First-principles data

Formula & Space group & Case & Method & Remark & Result \\
\hline
Mn5Ru & P-62m & - & r2SCAN+rVV10 & - & N(E) within ~0.2 eV of EF 1.197 states/eV per atom \\
PtNi2In4 & R-3m & -1.5% uniaxial strain along [0001] & PBEsol & - & N(E) within ~0.2 eV of EF 0.583 states/eV per atom; elastic strain energy 0.740 meV atom⁻¹; axial stress under uniaxial loading (tensile positive) -0.610 GPa \\
MnPt4Co5 & P4/m & - & PBEsol & doubtful & N(E) within ~0.2 eV of EF 1.287 states/eV per atom; maximum local spin moment 3.022 μ_B \\
PtPd2Tl & P4/mmm & -0.8% biaxial strain in the (001) plane & r2SCAN & - & N(E) within ~0.2 eV of EF 0.855 states/eV per atom; average electron speed at the Fermi level 3.494 10⁵ m/s; elastic strain energy 0.944 meV atom⁻¹; ⟨σ∥⟩ (tension positive) -0.961 GPa \\
Ba3Mg3In2Ga & P-62m & - & r2SCAN & doubtful & N(E) within ~0.2 eV of EF 0.904 states/eV per atom \\
NiAg2Cu4 & R3m & - & PBEsol & - & N(E) within ~0.2 eV of EF 0.453 states/eV per atom; spin polarization near the Fermi level -9.04 % \\
Ba2SrFeS6 & I4/m & - & OFR2 & - & N(E) within ~0.2 eV of EF 0.667 states/eV per atom; spin polarization near the Fermi level -68.41 %; maximum local spin moment 2.221 μ_B \\
TiMn2S6 & C2/m & at 2 GPa & rev-vdW-DF2 & - & N(E) within ~0.2 eV of EF 0.375 states/eV per atom; spin polarization near the Fermi level -21.29 %; maximum local spin moment 2.564 μ_B \\
Ti2Nb3MoC4 & P3m1 & - & r2SCAN & - & N(E) within ~0.2 eV of EF 0.719 states/eV per atom \\
TcPt3O6 & Cmmm & +1.5% biaxial strain in the (010) plane & PBEsol & - & N(E) within ~0.2 eV of EF 0.430 states/eV per atom; elastic strain energy 5.497 meV atom⁻¹; ⟨σ∥⟩ (tension positive) 5.326 GPa \\
CaLiGa3 & I-4m2 & -1.5% uniaxial strain along [100] & OFR2 & - & N(E) within ~0.2 eV of EF 0.357 states/eV per atom \\
TiP-type HfAs & - & - & mBEEF & - & N(E) within ~0.2 eV of EF 0.285 states/eV per atom \\
YCoFeGe2 & I-4m2 & - & AM05 & - & N(E) within ~0.2 eV of EF 0.544 states/eV per atom \\
Ta7Si & I4/mmm & - & SOGGA11 & - & N(E) within ~0.2 eV of EF 1.031 states/eV per atom \\
Zr2Si & I4/mcm & - & PBEsol & - & N(E) within ~0.2 eV of EF 0.511 states/eV per atom \\
NbAg3 & Fm-3m & - & PBEsol+SOC & - & N(E) within ~0.2 eV of EF 0.451 states/eV per atom \\